{"compound": "ZnPuO4", "space_group": "Pnc2", "method": "r2SCAN+U", "E_f [eV atom⁻¹]": -2.25}